Crystal	Case	Method	Remark	Thermochemical onset at 0 K [eV]
gas-phase ion-pair formation e⁻ + GaH2(NEtMe) → GaH2⁻ + NEtMe⁺ (rearranged) + e⁻	-	CCSD(T)//ωB97X-D3(BJ)	not checked against measurements	7.57
gas-phase dissociative ionization e⁻ + Hf(OMe)3(SMe) → Hf(OMe)3 + SMe⁺ + 2 e⁻	-	ωB97M-V//ωB97X-D3(BJ)	not checked against measurements	13.09
process CrBr₃(g) + e⁻ → CrBr₂(g) + Br⁺(g) + 2e⁻	-	PBE0-D3(BJ)//ωB97X-D3(BJ)	not checked against measurements	14.06
gas-phase dissociative electron attachment e⁻ + GaMe2(iBu) → GaMe(iBu) + CH3⁻	-	ωB97M-V//ωB97X-D3(BJ)	not checked against measurements	3.18
the gas-phase dissociative ionization e⁻ + SnH3(NMe2) → SnH2(NMe2) + H⁺ + 2 e⁻	-	PBE0-D3(BJ)//ωB97X-D3(BJ)	not checked against measurements	16.47
gas-phase negative ion formation via e⁻ + CHF₂O → COF₂⁻ + H	parent molecule: difluoromethoxy radical	ωB97M-V//ωB97X-D3(BJ)	not checked against measurements	0.20
gas-phase dissociative electron attachment e⁻ + Ge(allyl)Cl3 → Ge(allyl)Cl2⁻ + Cl	-	B2GP-PLYP-D3(BJ)//ωB97X-D3(BJ)	not checked against measurements	0.93
reaction NbOBr(g) + e⁻ → NbO(g) + Br⁻(g)	-	PBE0-D3(BJ)//ωB97X-D3(BJ)	not checked against measurements	0.55
gas-phase dissociative ionization e⁻ + SiH(OMe) → SiH + OCH3⁺ (rearranged) + 2 e⁻	-	B2GP-PLYP-D3(BJ)//ωB97X-D3(BJ)	not checked against measurements	11.81
reaction CO(OH)₂(g) + e⁻ → H⁺(g) + HOCO₂⁻(g) + e⁻	parent molecule: carbonic acid	ωB97M-V//ωB97X-D3(BJ)	not checked against measurements	14.49
electron-impact fragmentation of BHI gas into the cation BH⁺ and the atomic anion I⁻	-	PBE0-D3(BJ)//ωB97X-D3(BJ)	not checked against measurements	9.76
electron-impact fragmentation of AlH(AsH₃) gas into the cation Al(AsH₃)⁺ and the atomic anion H⁻	-	CCSD(T)//ωB97X-D3(BJ)	not checked against measurements; the neutral has a lower form	7.73
the gas-phase ion-pair formation e⁻ + BBrI → BBr⁺ + I⁻ + e⁻	-	B2GP-PLYP-D3(BJ)//ωB97X-D3(BJ)	not checked against measurements	8.64
electron-impact fragmentation of CH₃CF₃ gas into the cation CH₃CF₂⁺ and the atomic anion F⁻	parent molecule: 1,1,1-trifluoroethane	B2GP-PLYP-D3(BJ)//ωB97X-D3(BJ)	not checked against measurements	9.72
the gas-phase dissociative ionization e⁻ + AlMe(PH3) → AlMe⁺ + PH3 + 2 e⁻	-	r2SCAN-D4//ωB97X-D3(BJ)	not checked against measurements	7.70
the gas-phase dissociative electron attachment e⁻ + Mo(CO)5(CNMe) → Mo(CO)4(CNMe)⁻ + CO	CNMe: methyl isocyanide	PBE0-D3(BJ)//ωB97X-D3(BJ)	not checked against measurements	0.23